Computed values

When aluminum monoxide (Immm) (constrained to the GaO lattice) is calculated with WC, the calculated minimum direct energy gap is 2.724 eV.
We ran HSE06 on RbAgF$_{2}$ (R$\bar{3}$m) and found that its calculated minimum direct energy gap is 5.295 eV.
When ordered InP$_{0.8}$As$_{0.2}$ (I$\bar{4}$m2) is calculated with PET-OMAD-S (machine-learned potential), the G$_{Hill}$ is 30.25 GPa, the aggregate Young's modulus Y (VRH) is 78.20 GPa, the elastic tensor component C$_{11}$ is 110.4 GPa, the elastic tensor component C$_{12}$ is 28.74 GPa, the elastic tensor component C$_{13}$ is 49.90 GPa and the elastic tensor component C$_{33}$ is 87.54 GPa.
When copper nitride (Pm$\bar{3}$m) (+2.4% isotropic strain within the (110) plane) is calculated with MACE-MPA-0 (machine-learned potential), the E(ε) − E(0) is 7.139 meV per atom and the mean in-plane stress σ$_{∥}$ (positive = tensile) is 3.406 GPa.
We ran LC-ωPBE on Ti4Pt4Pb3Si (Pmm2) and found that its calculated minimum direct energy gap is 5.089 eV.
When RbPt$_{2}$Se$_{3}$ (R$\bar{3}$m) is calculated with r2SCAN+D3(BJ), the cell volume per atom is 26.1 Å3/atom.
When CGe3Si6 (Imm2) is calculated with HSE06, the formation energy per atom is 0.25 eV atom⁻¹.
We ran HSE06 on AuNiIn (F$\bar{4}$3m) and found that its DOS within ~0.2 eV of E$_{F}$ is 0.449 states/eV per atom and its ⟨v$_{F}$⟩ is 9.341 10⁵ m/s.